Calculated properties

formula	space group	system	theory	work function [eV]
SrTi2Nb2O6	P4/mmm	(101) surface	r2SCAN meta-GGA	3.21
(100) Pt₃Ta surface	#59	-	r2SCAN+rVV10	5.17
(201̄) NiSc₃Si₃ surface	#12	without spin polarization	r2SCAN+rVV10	3.10
(110) Heusler AlTiZr₂ surface	-	-	r2SCAN meta-GGA	3.99